DFT results

At the PBEsol level, CdGd3O (R-3m) shows an a-axis length of 6.737 Å, a unit-cell edge length c of 8.299 Å, a density ρ of 9.166 g/cm³, an average distance from each atom to its closest neighbor of 2.583 Å, a d_min(Cd–first shell) of 3.368 Å and a distance from Cd to its farthest first-shell neighbor of 3.381 Å.